Simulation summary

According to r²SCAN+rVV10 with HSE06 band edges, cubic K2O(111) grown on cubic Si(100), coincidence cell 4 has a VBO (K2O − Si) of -0.244 eV and a CBO (K2O − Si) of 1.86 eV.
At the r²SCAN+rVV10 with HSE06 band edges level, rhombohedral Al2O3(01-12) grown on tetragonal CuInSe2(101) shows a VBO (Al2O3 − CuInSe2) of -3.58 eV and a CBO (Al2O3 − CuInSe2) of 3.87 eV.
According to r²SCAN+rVV10 with HSE06 band edges, cubic MgS(100) grown on cubic ZrO2(110), coincidence cell 2 has a VBO (MgS − ZrO2) of 1.57 eV and a CBO (MgS − ZrO2) of 0.411 eV.
At the r²SCAN+rVV10 with HSE06 band edges level, cubic AgBr(110) grown on monoclinic TaON(111) shows a VBO (AgBr − TaON) of 0.996 eV and a CBO (AgBr − TaON) of -0.137 eV.
At the r²SCAN+rVV10 with HSE06 band edges level, rhombohedral YOF(0001) grown on cubic HgF2(111) shows a VBO (YOF − HgF2) of 1.44 eV and a CBO (YOF − HgF2) of 5.62 eV.
At the r²SCAN+rVV10 with HSE06 band edges level, cubic Rb2Se(111) grown on rhombohedral Al2O3(0001) shows a VBO (Rb2Se − Al2O3) of 2.22 eV and a CBO (Rb2Se − Al2O3) of -3.35 eV.
At the r²SCAN+rVV10 with HSE06 band edges level, rhombohedral AlF3(01-12) grown on hexagonal BaNiO3(11-20), coincidence cell 2 shows a VBO (AlF3 − BaNiO3) of -3.25 eV and a CBO (AlF3 − BaNiO3) of 4.30 eV.
According to r²SCAN+rVV10 with HSE06 band edges, tetragonal KN3(100) grown on tetragonal YVO4(100) has a VBO (KN3 − YVO4) of 1.42 eV and a CBO (KN3 − YVO4) of 2.49 eV.
At the r²SCAN+rVV10 with HSE06 band edges level, orthorhombic GeS(001) grown on monoclinic TaON(100) shows a VBO (GeS − TaON) of 2.70 eV and a CBO (GeS − TaON) of 1.31 eV.
At the r²SCAN+rVV10 with HSE06 band edges level, cubic CsF(110) grown on TiO2(110) [P4_2/mnm], coincidence cell 2 shows a VBO (CsF − TiO2) of -0.918 eV and a CBO (CsF − TiO2) of 3.05 eV.
According to r²SCAN+rVV10 with HSE06 band edges, tetragonal SnF4(001) grown on cubic PbTe(100) has a VBO (SnF4 − PbTe) of -5.60 eV and a CBO (SnF4 − PbTe) of -0.438 eV.
According to r²SCAN+rVV10 with HSE06 band edges, tetragonal MgGeP2(100) grown on cubic AlP(100), coincidence cell 2 has a VBO (MgGeP2 − AlP) of 0.260 eV and a CBO (MgGeP2 − AlP) of 0.0800 eV.
According to r²SCAN+rVV10 with HSE06 band edges, rhombohedral Bi2Te3(0001) grown on tetragonal Bi2O2Se(101) has a VBO (Bi2Te3 − Bi2O2Se) of -0.398 eV and a CBO (Bi2Te3 − Bi2O2Se) of -1.08 eV.
At the r²SCAN+rVV10 with HSE06 band edges level, tetragonal Bi2OS2(001) grown on rhombohedral Al4C3(0001) shows a VBO (Bi2OS2 − Al4C3) of -0.803 eV and a CBO (Bi2OS2 − Al4C3) of -2.01 eV.
According to r²SCAN+rVV10 with HSE06 band edges, R-3c Cr2O3(0001) on R-3m SnSb2Te4(0001) has a VBO (Cr2O3 − SnSb2Te4) of -1.62 eV and a CBO (Cr2O3 − SnSb2Te4) of 2.71 eV.
At the r²SCAN+rVV10 with HSE06 band edges level, Pnma MoO3(100) on Fm-3m SrS(100) shows a VBO (MoO3 − SrS) of -2.33 eV and a CBO (MoO3 − SrS) of -2.54 eV.
According to r²SCAN+rVV10 with HSE06 band edges, trigonal Hf2N2S(01-11) grown on monoclinic Lu2WO6(001) has a VBO (Hf2N2S − Lu2WO6) of 2.84 eV and a CBO (Hf2N2S − Lu2WO6) of -0.149 eV.
According to r²SCAN+rVV10 with HSE06 band edges, F-43m ZnS(110) on R-3m LiRhO2(0001) has a VBO (ZnS − LiRhO2) of -2.04 eV and a CBO (ZnS − LiRhO2) of -2.02 eV.
According to r²SCAN+rVV10 with HSE06 band edges, orthorhombic SrHfO3(001) grown on tetragonal CuInSe2(110) has a VBO (SrHfO3 − CuInSe2) of -2.68 eV and a CBO (SrHfO3 − CuInSe2) of 2.32 eV.
According to r²SCAN+rVV10 with HSE06 band edges, cubic CaF2(110) grown on orthorhombic SrBi2Ta2O9(100) has a VBO (CaF2 − SrBi2Ta2O9) of -2.53 eV and a CBO (CaF2 − SrBi2Ta2O9) of 3.23 eV.
According to r²SCAN+rVV10 with HSE06 band edges, cubic Sr3BiN(110) grown on cubic SrF2(111), coincidence cell 2 has a VBO (Sr3BiN − SrF2) of 7.78 eV and a CBO (Sr3BiN − SrF2) of -0.564 eV.
At the r²SCAN+rVV10 with HSE06 band edges level, cubic AlP(110) grown on tetragonal SnO2(110) shows a VBO (AlP − SnO2) of 1.91 eV and a CBO (AlP − SnO2) of 1.32 eV.
At the r²SCAN+rVV10 with HSE06 band edges level, HfO2(100) [Pca2_1] grown on orthorhombic Ca3VN3(100) shows a VBO (HfO2 − Ca3VN3) of -4.35 eV and a CBO (HfO2 − Ca3VN3) of -0.221 eV.
At the r²SCAN+rVV10 with HSE06 band edges level, orthorhombic ZnCl2(100) grown on orthorhombic GeSe(100) shows a VBO (ZnCl2 − GeSe) of -2.36 eV and a CBO (ZnCl2 − GeSe) of 1.88 eV.